Simulation summary

CaAuGe in Pnma
functional: r2SCAN meta-GGA
G: 42 GPa
Young's modulus E: 106 GPa

BaLaAuS$_{3}$ in Pnma
functional: r2SCAN meta-GGA
G: 16 GPa
Young's modulus E: 42 GPa

Ti$_{3}$Ni$_{12}$Ga in P-6m2
functional: r2SCAN meta-GGA
G: 94 GPa
Young's modulus E: 246 GPa

La$_{12}$MgNi$_{6}$ in Im-3
functional: r²SCAN+rVV10
G: 15 GPa
Young's modulus E: 39 GPa